Calculated properties

r2SCAN predicts that ScCoIr2B in P4/mmm has a unscreened plasma energy of free electrons of 3.49 eV, a least unscreened plasma energy over polarisations of 2.74 eV, a lowest plasmon of 15.11 eV, a sunlight absorbed by an opaque piece of 51 %, a daylight through a 10 nm film of 19 % and a width of hyperbolic range of 0.18 eV.